Computed values

* alpha-quartz SiO2, Pt_Si, charge +1, spin 1/2, about C2 symmetry, nucleus: Si with 4 O at 1.59 to 1.68 Å, 3.13 Å from the atom with the most spin, mean of 2 alike: HSE06 (remark: the ground state is unsure; the isotropic part lacks core polarization) isotropic ²⁹Si hyperfine coupling a 2.10 MHz, axial ²⁹Si hyperfine coupling b (A∥ = a + 2b) -0.25 MHz
* zinc-blende BP [F-43m], O_P, charge -1, O relaxed off the site, no free-carrier scattering, 1e20 defects/cm³: PBEsol (partly with r2SCAN force constants) + T-matrix and Boltzmann transport (remark: the same calculation in r2SCAN missed its lab check on dopants that give free carriers; from a small supercell, whose images affect the defect strongly) mean phonon-defect scattering rate from the mass change alone (1.5 THz) 0.0087 ns⁻¹, mean phonon-defect scattering rate from the mass change alone (2 THz) 0.028 ns⁻¹, mean phonon-defect scattering rate from the mass change alone (3 THz) 0.14 ns⁻¹, mean phonon-defect scattering rate from the mass change alone (4 THz) 0.47 ns⁻¹, mean phonon-defect scattering rate from the mass change alone (6 THz) 3.1 ns⁻¹, mean phonon-defect scattering rate from the mass change alone (8 THz) 14 ns⁻¹
* a-InGaZnO4 model prepared by cooling at 270 K/ps, O atom (bonded to 2 In and 2 Zn; 3.94 Å from the defect) at interstitial H (charge +1; as a hydroxyl; nearest metals Ga at 2.4 Å, Zn at 2.4 Å, Zn at 2.6 Å, Zn at 2.9 Å and Zn at 3.2 Å): r2SCAN (remark: not checked against measurements; a learned potential made the glass; without the cell's charged background, about 0.2 eV higher per unit of positive charge; with the core hole its sign may differ) initial-state O 1s binding-energy shift (relative to its element's mean in the defect-free film) -0.16 eV, initial-state O 1s binding-energy shift (relative to the same atom without the defect) -0.14 eV
* ZrB2(0001)/w-Al0.75Sc0.25N(0001)/ZrB2(0001) junction in short circuit with Zr termination of both electrodes, 8 cation planes thick, ordered alloy with zigzag chains of the rarer cation, AlB2-type ZrB2 strained to fit the film, abrupt single-domain model: LDA on r2SCAN+rVV10 geometries (remark: the same calculation in HSE06 missed its lab check; carriers spilled into the film in r2SCAN+rVV10, so barriers and fields reflect a pinned band edge, not the interface) electron barrier (interface that the polarization points away from) -0.12 eV, electron barrier (interface that the polarization points toward) 1.61 eV, hole barrier (interface that the polarization points away from) 3.80 eV, hole barrier (interface that the polarization points toward) 2.07 eV